First-principles data

With GGA-PBEsol, we obtain for the step along the [1-210] direction, of the type produced by an offcut toward (10-10), on the (10-11)-oriented surface of Co (No. 194) (vicinal surface: (30-32), unreconstructed, step height: one layer, terrace width: 12.5 Å, terrace termination: short d_12, edge termination: 2nd lowest PBEsol energy, min. CN: 6 (Co), site average: Co atoms with CN 8, r_cut = 2.92 Å) an outward relaxation perpendicular to the vicinal surface relative to the bulk-terminated position of -0.04 Å, an average change from bulk in the lengths of bonds to neighboring atoms of -0.7 %, a centroid of the occupied d-projected DOS with respect to E_F of -2.00 eV and a local magnetic moment of 1.77 μB.
Calculations on an O atom (bonded to 1 In and 2 Ga; 3.57 Å from the defect) at interstitial H (charge +1; as a hydroxyl; nearest metals Ga at 2.4 Å, In at 2.7 Å, Ga at 3.0 Å, Zn at 3.1 Å and Ga at 3.4 Å) in amorphous In-Ga-Zn oxide (In:Ga:Zn = 1:4:1) with r²SCAN (remark: not checked against measurements; a learned potential made the glass; without the cell's charged background, about 0.2 eV higher per unit of positive charge; with the core hole its sign may differ) yield an O 1s binding energy shift in the initial-state approximation, relative to the O mean in the pristine film of -0.24 eV and an initial-state contribution to the O 1s binding energy shift, referenced to the same atom with no defect present of 0.05 eV.
With HSE06 on r²SCAN geometries, we obtain for an O atom (bonded to 1 In, 1 Ga and 2 Zn; 3.31 Å from the defect) at an O vacancy holding two H (charge 0; as two H on metals; the missing O was bonded to 3 In and 1 Ga; nearest metals Ga at 1.9 Å, In at 2.3 Å, In at 2.4 Å, In at 2.8 Å and Zn at 3.3 Å) in amorphous InGaZnO4 of low density (5.53 g/cm³) (remark: such values missed their lab check; a learned potential made the glass; includes a lasting rearrangement of the glass) a ¹⁷O C_Q of 3.76 MHz.
Calculations on the etch step (*Si)(*SiH)2Si(OCH3) + H2O(g) → (*Si)(*SiH)Si(OCH3)(OH) + *SiH2 (H2O breaking the Si-Si chain bond) on Si(110) surface with each topmost Si atom bonded to one H atom (periodic slab with a lateral area of 1.25 nm²) with r²SCAN+rVV10 yield a ZPE correction to E_a (adsorbed state → TS) of -0.13 eV, a zero-point correction to the barrier measured from the separated reactants of -0.07 eV, a vibrational zero-point correction to ΔE_ads of the unreacted molecule of 0.06 eV and a vibrational zero-point correction to the product energy with respect to the infinitely separated reactants of 0.02 eV.
Calculations on the reaction NiCp(NO)* → Ni(cyclo[CCHCHCHCH])(NO)* + H* on Ni/Si-terminated NiSi(111) precovered with 5.2 CH3 per nm² (simulation cell of 1.16 nm² in the surface plane) with harmonic transition-state theory on r²SCAN+rVV10//rev-vdW-DF2 (remark: the same calculation in rev-vdW-DF2 missed its lab check on clean surfaces' barriers; the barrier may be too high, as the path starts above the reactants' lowest state; the layer rearranges into a higher form than its reference, and a lower one may exist; may be too fast, as any rise to the separated fragments isn't counted) yield a log10 of the reactive sticking coefficient at 300 °C, neglecting site blocking by the layer of -10.5.
With r²SCAN on r²SCAN+rVV10 geometries, we obtain for a C atom (in C3H7O; bonded to 3 H and C; C-C 1.52 Å) of reacted iPrOH (split into C3H7O (on Si) and H (on N)) on bare β-Si3N4(0001) (coverage 0.67 per nm²) (remark: the surface is metastable, as it has a lower form; other products may be lower) a ground-state partial charge on C from Bader analysis of 0.00 e, a final-state partial charge on C from Bader analysis, including the charge of the core hole of -1.10 e and a core-hole-induced increase in the adsorbate's Bader electron count (overestimates CT) of 0.08.
Calculations on an individual Mn atom on the (0001) surface of Ti with GGA-PBEsol (remark: the same calculation in r2SCAN+rVV10 missed its lab check on metal adatoms; the program warned about an electronic state; functionals disagree on its spin) yield a ΔE_ads from the free atom (negative = exothermic) of -3.689 eV.
Calculations on the band of the symmetric Hf-O stretch of OH bonded to two Hf (mixed with the antisymmetric Hf-O stretch of O bonded to four Hf; one mode per cell) at the reacting site after the step O-HfCl3* + H2O → O-HfCl2(OH)* + HCl (earlier: HfCl4 binds at O-H and loses Cl as HCl) on hydroxylated m-HfO2(-111) (2.3 terminal OH and 2.3 μ-OH per nm²) (lateral cell size 1.3 nm²) with r²SCAN+rVV10 (remark: the product may have lower forms; less sure, as it couples to atoms that were held) yield a contribution of the assigned motion to the band of 55 %.